At the r2SCAN meta-GGA level, Y<sub>2</sub>ScAuO (No. 123) shows a d ln M/d ln V of 9.24 and a K of 105 GPa. At the r2SCAN meta-GGA level, CaIrPt (No. 74) shows a d ln M/d ln V of 5.25 and a K of 165 GPa. According to r2SCAN meta-GGA, V<sub>2</sub>CrPt<sub>9</sub> (No. 123) has a d ln M/d ln V of 1.27 and a K of 249 GPa. According to r2SCAN meta-GGA, Cr<sub>2</sub>FeNi<sub>9</sub> (No. 123) has a d ln M/d ln V of 1.33 and a K of 195 GPa.